- surface step AlH(CH₃)₂Cl* + NiCl* → Al(CH₃)₂Cl* + NiHCl* on the aluminum-terminated (100) face of NiAl: optB88-vdW//rev-vdW-DF2 (remark: this method puts whole depositions too far uphill; a bond is so stretched that an adsorbate may be little more than its pieces) reaction energy for separately adsorbed reactants and products -0.25 eV